Calculated properties

orthorhombic Mg2Zn3SSe4 (Imm2, #44), (100) facet, 8.0 Å film by LDA (remark: doubtful: it includes the strain energy of another functional's geometry) => surface energy σ 0.60 J/m²
monoclinic FePd2Ni (P2/m, #10), neutral Ni on the Pd site (next to 4 Fe, 2 Ni and 6 Pd), 32-atom cell by PBEsol => D(E) averaged from about 0.4 eV below to about 0.4 eV above E_F 1.036 states/eV per atom, spin polarization P close to the Fermi level -61.00 %, total spin magnetic moment of the cell 34.23 μB, largest single-site spin moment (m_max) 3.025 μB
hexagonal Sc3P2Bi (P6_3/mmc, #194), neutral Sc on the Bi site, 36-atom cell by r2SCAN => average displacement of first-nearest-neighbor atoms away from the defect site 0.139 angstrom, max. displacement of host atoms 0.147 angstrom
Pt3TeSSe4 (P3m1), Bi substituting for Se (site 4 of 4), 1 in 16 by HSE06+D3(BJ) => D(E) averaged from about 0.4 eV below to about 0.4 eV above E_F 0.170 states/eV per atom
OsO2Cl2, 2D sheet by r2SCAN (remark: doubtful: the cells may be in different spin or electronic states, so their differences needn't come from the stated change) => vacuum work function 7.28 eV
orthorhombic YRu2CP (Cmcm, #63) by PBEsol => cell volume per atom 14.3 Å³ per atom
tetragonal LaRuAsO (P4/nmm, #129), (100) facet, 6.1 Å film by r2SCAN => avg. NN distance r_NN 2.338 angstrom, geometric slab thickness excluding atomic radii 4.173 angstrom, minimum atomic pair distance r_min 2.285 angstrom
monoclinic ordered MoSe1.6Te0.4 (Cm, #8) by PET-MAD-S 1.6+D3(BJ) (machine-learned potential) => E_f -0.66 eV/atom